Computed values

[ωB97M-V//ωB97X-D3(BJ)] gas-phase dissociation Si(NHtBu)⁺ → Si + NHtBu⁺ (rearranged) (remark: not checked against measurements): dissociation energy at 0 K = 3.07 eV
[r²SCAN + T-matrix and Boltzmann transport] alpha-Al2O3, P substitutional on Al (P_Al), 1e20 neutral defects per cm³ at 300 K, in the relaxation time approximation (remark: this method missed its lab check): phonon frequency (below which 50% of the heat is carried) = 4.1 THz, phonon mean free path (below which 50% of the heat is carried) = 61 nm